Simulation summary

Q: What does DFT-HSE06 give for LuZr3N4 [Cmmm] (remark: doubtful: it includes the strain energy of another functional's geometry)?
A: The E_f is -1.9 eV per atom.

Q: What does DFT-r2SCAN give for LaNi4Zn2 [I4/mmm]?
A: The E_f is -0.2 eV per atom.

Task: estimate the DFT-PBEsol result for RbPBr6 [C2/m] (+3% isotropic strain within the (001) plane).
Answer: atomic volume 35 Å³ per atom

Q: What does PET-OMat-S (machine-learned potential) give for NbWSiC3 [P3m1] (+1.6% biaxial strain in the (10-10) plane, other dimensions held)?
A: The lowest ω_opt(Γ) (< 0 if imaginary) is 59.79 cm-1.

Task: estimate the DFT-PBEsol result for In2Al2As3P [Pmm2] (remark: without LO-TO splitting).
Answer: highest phonon wavenumber at q = 0 (without LO–TO splitting) 390 cm-1

Task: estimate the r²SCAN+D3(BJ)-ATM result for LiTaSe3 [R3c].
Answer: directional harmonic mean hole mass ⟨1/m_h*⟩⁻¹ 0.459 m_e

Task: estimate the PET-MAD-S 1.6 (machine-learned potential) result for Au2HgSiSSe3 [Cm] (remark: without LO-TO splitting).
Answer: highest phonon wavenumber at q = 0 (without LO–TO splitting) 492 cm-1

Task: estimate the DFT-r2SCAN result for AlB3N3Sb [R3m].
Answer: E_f -0.2 eV per atom